First-principles data

ReV4 (No. 166) | r2SCAN meta-GGA | imaginary part of the interband dielectric function at 0.5 eV: 103 | imaginary part of the interband dielectric function at 0.75 eV: 55 | imaginary part of the interband dielectric function at 1 eV: 33 | imaginary part of the interband dielectric function at 1.25 eV: 29 | imaginary part of the interband dielectric function at 1.5 eV: 29 | imaginary part of the interband dielectric function at 2 eV: 25
Ga3NiZr2 (No. 8) | r2SCAN meta-GGA | density of states at the Fermi energy: 0.46 per eV per atom
BaAgCuF6 (C2) | r2SCAN+U | occupation n_2p per F atom: 5.7 | occupied F 2p band centre relative to the VBM: -2.74 eV
Co2LaB6 (No. 71) | r2SCAN meta-GGA | cell volume per atom: 9.2 Å3/atom
CoBi2O6 (No. 150) | r2SCAN+U | cell volume per atom: 12.3 Å3/atom
Y3NiSi3 (Imm2) | r2SCAN meta-GGA | magnetization M: 0.11 μB per atom
GaRh4Sc2Ge (No. 123) | r2SCAN meta-GGA | EFG V_zz (Ge): 0.80 ×10²¹ V/m² | η of the EFG at Ge: 0.00 | Ge quadrupolar coupling constant C_Q (absolute value): 3.78 MHz | Ge NQR frequency ν_NQR (highest line): 0.630 MHz
Sr8Si11 (Imm2) | r2SCAN meta-GGA | compression modulus: 49 GPa
ZrK2GeS5 (No. 36) | r2SCAN+rVV10 | formation energy: -1.31 eV/atom
MgIn6Ga (P4/mmm) | r2SCAN meta-GGA | avg. Bader charge (Mg): 1.43 e | avg. Bader charge (In): -0.22 e | avg. Bader charge (Ga): -0.10 e
Sn2CaS4 (No. 62) | r2SCAN+rVV10 | CBM effective mass: 0.78 m_0
TaAuS2 (No. 194) | r2SCAN meta-GGA | imaginary part of the interband dielectric function at 3 eV: 7.2 | imaginary part of the interband dielectric function at 5 eV: 9.8
ZrGeSi (No. 63) | r2SCAN meta-GGA | formation energy: -0.65 eV/atom
PbYbBr4 (P2/m) | r2SCAN+rVV10 | formation energy: -1.60 eV/atom
NiZr4P6O24 (No. 7) | r2SCAN+U shifted to the HSE06 gap | refractive index in the long-wavelength limit: 1.68 | ε_∞: 2.81 | index of refraction at 589 nm: 1.70 | optical anisotropy Δn in the long-wavelength limit: 0.011 | refractive-index anisotropy at 589 nm: 0.011 | constringence: 47
VTiC2 (No. 166) | r2SCAN meta-GGA | compression modulus: 293 GPa
MgCaNa2Sb2 (No. 26) | HSE06 hybrid DFT | theoretical minimum direct band gap: 1.49 eV | theoretical SOC-corrected band gap: 1.32 eV | theoretical smallest direct gap including spin–orbit coupling (SOC): 1.35 eV
Pd3Ca2P4 (No. 139) | r2SCAN meta-GGA | imaginary part of the interband dielectric function at 3 eV: 4.7 | imaginary part of the interband dielectric function at 5 eV: 6.3
Rh4NiCa2As3 (No. 115) | r2SCAN+SOC | m_L(Ni) with spins along the c direction: 0.048 μB | m_L(Ni) with spins along the a direction: 0.072 μB
VK2Br5 (No. 5) | r2SCAN+U+rVV10 | Bader volume averaged over K sites: 23.0 Å3 | Bader volume averaged over V sites: 11.2 Å3 | Bader volume averaged over Br sites: 40.8 Å3
SnAg6Mg (No. 123) | r2SCAN meta-GGA | Bader volume averaged over Mg sites: 6.3 Å3 | Bader volume averaged over Ag sites: 19.7 Å3 | Bader volume averaged over Sn sites: 20.2 Å3
LaSrSe2 (No. 123) | r2SCAN+rVV10 (remark: metallic, and in good metals electrons carry most of the heat) | bulk/shear modulus ratio: 1.72 | longitudinal sound velocity: 4.44 km s⁻¹ | transverse sound velocity: 2.54 km s⁻¹ | average sound velocity: 2.82 km s⁻¹ | T_D: 274 K | minimum lattice thermal conductivity κ_min: 0.56 W m-1 K-1
Mg3Ti4P6O24 (No. 2) | r2SCAN+U shifted to the HSE06 gap | refractive index in the long-wavelength limit: 1.74 | ε_∞: 3.01 | index of refraction at 589 nm: 1.77 | optical anisotropy Δn in the long-wavelength limit: 0.057 | refractive-index anisotropy at 589 nm: 0.076 | constringence: 23
LiCeZrS4 (Imma) | r2SCAN meta-GGA | cell volume per atom: 24.9 Å3/atom
ZnFe6V5 (No. 71) | r2SCAN meta-GGA | avg. Bader charge (V): 0.81 e | avg. Bader charge (Fe): -0.64 e | avg. Bader charge (Zn): -0.24 e
Zn5Pd4Ni (No. 123) | r2SCAN meta-GGA (remark: elastically unstable) | density ρ: 10 g/cm^3
Ag3IrY4 (No. 123) | r2SCAN meta-GGA | bare conduction-electron plasma energy E_p: 5.02 eV | minimum unscreened plasma energy over polarizations: 4.82 eV | lowest plasmon energy ħω_pl: 11.71 eV | plasmonic figure of merit −ε′/ε″ at 633 nm: 0.45 | solar absorptance at zero transmittance: 39 % | daylight transmittance of a 10 nm film: 50 %
SrBaS2 (No. 194) | r2SCAN+rVV10 | effective mass of conduction electrons within the a–b plane: 0.66 m_0 | c-axis electron effective mass: 0.47 m_0
Os3AcTl2O12 (No. 166) | r2SCAN meta-GGA | cell volume per atom: 14.2 Å3/atom
Ag2BaSiTe2S2 (No. 5) | r2SCAN+rVV10 | ∂E_g/∂p: -94.1 meV/GPa | theoretical volume deformation potential of the band gap a_V: 3.27 eV | theoretical derivative of the smallest direct gap with respect to ln V: 3.27 eV | bulk modulus B: 34.7 GPa
Sr3LaCr2O8 (Amm2) | HSE06 hybrid DFT | largest unsigned sphere-projected magnetic moment among chromium sites: 2.33 μB
C9H6BrClO (No. 14) | r2SCAN+rVV10 | occupation n_2p per C atom: 2.7 | occupied C 2p band centre relative to the VBM: -4.57 eV | occupation n_1s per H atom: 0.7 | occupied H 1s band centre relative to the VBM: -5.36 eV | occupation n_2p per O atom: 4.6 | occupied O 2p band centre relative to the VBM: -3.30 eV